## adsorbed NiCl$_2$ on Si-terminated NiSi$_2$(111) carrying 8.7 pre-adsorbed Cl per nm², 1.15 nm² cell
rev-vdW-DF2 results
remark: the surface itself rearranges
closest Ni(ads)–Si(surf) contact: 2.17 Å
shortest Ni-Ni bond length at the adsorbate/surface interface: 2.48 Å
closest Cl(ads)–Si(surf) contact: 2.19 Å
closest Cl(ads)–Ni(surf) contact: 2.40 Å
longest Ni–Cl bond in the adsorbed species: 2.42 Å

## NiCl* on Cl-precovered Ni-terminated δ-Ni$_2$Si(100) (cell axes ordered b < a < c, 5.7 Cl per nm²), 1.05 nm² cell
rev-vdW-DF2 results
remark: an adsorbed state may be short-lived
closest Ni(ads)–Si(surf) contact: 2.30 Å
shortest Ni-Ni bond length at the adsorbate/surface interface: 2.49 Å
closest Cl(ads)–Ni(surf) contact: 2.33 Å
adsorbate Ni–Cl bond length: 2.21 Å

## Ni(Me-amd)2 adsorbed on Ni/Si-terminated NiSi(111) precovered with 2.6 H per nm², 1.54 nm² cell, Me-amd: N,N'-dimethylacetamidinate
rev-vdW-DF2 results
closest Ni(ads)–Si(surf) contact: 2.18 Å
shortest Ni-Ni bond length at the adsorbate/surface interface: 2.75 Å
closest N(ads)–Si(surf) contact: 1.81 Å
longest Ni–N bond in the adsorbed species: 1.98 Å
longest C–N bond in the adsorbed species: 1.47 Å
longest carbon-carbon bond length in the adsorbate: 1.51 Å